r²SCAN gives Ba7Zn2Bi in P1 a net spin moment of 0.00 Bohr magnetons per atom.
r²SCAN predicts that a neutral Mn vacancy in MnCo2Ni2Al5 in R-3m (Mn-rich) has a ΔE_f of 0.26 eV.
HSE gives LiCuTe in F-43m a calculated band gap of 2.25 eV.
HSE gives Sn4SF6 in R3 a calculated minimum direct band gap of 3.54 eV and a calculated energy gap including spin-orbit interaction of 3.26 eV.
r2SCAN+rVV10 predicts that Cu3VTe3Se in R3m has a mass per unit volume of 6.07 g/cm3, a formation energy ΔE_cp relative to the most competing phases of 2 meV per atom and an atomisation energy per atom of 3.79 eV/atom.
r2SCAN+rVV10 gives barium ozonide in Ccce a volume per atom of 14.3 Å3/atom.
r²SCAN gives InGa6Al5O18 in P3 a mass per unit volume of 5.63 g/cm3, a formation energy ΔE_cp relative to the most competing phases of 44 meV per atom and an atomisation energy per atom of 5.48 eV/atom.
r2SCAN+rVV10 predicts that RbAgUS3 in Cmcm has a mass per unit volume of 5.68 g/cm3, a formation energy ΔE_cp relative to the most competing phases of -38 meV per atom and an atomisation energy per atom of 4.61 eV/atom.
HSE predicts that AcVO3 in C2/c has a calculated band gap of 2.78 eV.
r2SCAN+rVV10 predicts that β-antimony tribromide has a modulus of rigidity of 6 GPa and an elastic modulus of 15 GPa.
r2SCAN+rVV10 predicts that HfGe2MoTe3O2F16 in P1 has a mass per unit volume of 4.75 g/cm3, a formation energy ΔE_cp relative to the most competing phases of 40 meV per atom and an atomisation energy per atom of 4.47 eV/atom.
r²SCAN predicts that Ta6V13WS38 in P-3 has a ΔE_f of -1.11 eV/atom.
the study of doping limits (r2SCAN+rVV10, against HSE06's band edges) predicts that Cd2ZnTeSe2 in P3m1 has a VBM-referenced Fermi energy at the hole-doping limit of -0.30 eV and an n-type doping limit below the CBM of -0.48 eV.
r2SCAN+rVV10 predicts that NaBaInS3 in Cmcm has a volume per atom of 23.5 Å3/atom.
r2SCAN+rVV10 predicts that the (031) surface of Lu3Pd in Pnma has a surface energy per unit area of 1.39 J m-2.
r2SCANh gives EuAg7Cd4InSn3Te12S4 in P1 a volume per atom of 31.8 Å3/atom.